Crystal, Case, Method, Remark, Isotropic ¹³⁹La hyperfine coupling a [MHz], Axial ¹³⁹La hyperfine coupling b (A∥ = a + 2b) [MHz]
A-La2O3, "substitutional Cr impurity at the La site, charge 0, spin 3/2, about Cs symmetry, nucleus: La with 7 O at 2.36 to 2.80 Å, 3.97 Å from the atom with the most spin, mean of 2 alike", PBEsol on HSE06 geometries, hardly checked against measurements for such a metal; the isotropic part lacks core polarization, 6.28, 0.55